Simulation summary

Q: What does r2SCAN give for Ag2Au4In3 [No. 12]?
A: The bulk modulus B_0 is 89 GPa.

Q: What does r2SCAN give for Ti3MoPd [No. 63]?
A: The bulk modulus B_0 is 163 GPa.

Task: estimate the r2SCAN result for LaIr2Al2 [I4/mmm].
Answer: bulk modulus B_0 120 GPa

Q: What does r²SCAN+rVV10 give for CeNI [No. 129]?
A: The bulk modulus B_0 is 38 GPa.

Q: What does r2SCAN give for Cu2ZnSnSe3S [No. 1]?
A: The bulk modulus B_0 is 67 GPa.

Q: What does r2SCAN give for Ca2Ir2Sn [No. 15]?
A: The bulk modulus B_0 is 88 GPa.

Task: estimate the r2SCAN result for NaCdAs [No. 62].
Answer: bulk modulus B_0 45 GPa

Q: What does r2SCAN give for AgCrSnSe3 [No. 63]?
A: The bulk modulus B_0 is 45 GPa.

Task: estimate the r2SCAN result for K2LaAcO4 [No. 10].
Answer: bulk modulus B_0 66 GPa

Task: estimate the r2SCAN result for TlClO3 [R3m].
Answer: bulk modulus B_0 24 GPa

Task: estimate the r2SCAN result for BaLu2S4 [No. 62].
Answer: bulk modulus B_0 68 GPa

Q: What does r2SCAN give for FeNi6Pt [No. 123]?
A: The bulk modulus B_0 is 219 GPa.

Task: estimate the r²SCAN+U result for Ba2CoO4 [P21/c].
Answer: bulk modulus B_0 65 GPa

Task: estimate the r2SCAN result for La2AgS4 [No. 14].
Answer: bulk modulus B_0 67 GPa

Q: What does r2SCAN give for Ca2B2O5 (calcium pyroborate) [No. 14]?
A: The bulk modulus B_0 is 92 GPa.

Task: estimate the r2SCAN result for Fe3Co4 [I4/mmm].
Answer: bulk modulus B_0 203 GPa